DFT results

1. rhombohedral MgCr₄S₈ (R3m): r2SCAN meta-GGA density of states within about 0.4 eV of the Fermi energy 0.330 states/eV per atom, spin polarisation of the electronic states near the Fermi level 84.44 %, largest local spin magnetic moment μ_spin 2.991 μB
2. rhombohedral LaBiAl₂O₆ (R32): DFT (PBE) heat of formation -2.7 eV per atom
3. trigonal TiMoN₂ (P3̄m1), at 7.5 GPa: DFT (PBEsol) density of states within about 0.2 eV of the Fermi energy 0.254 states/eV per atom
4. trigonal MgCdZn₂S₄ (P3m1), biaxially strained by -1.5% in the (0001) plane: r2SCAN meta-GGA cell volume per atom 21 Å^3/atom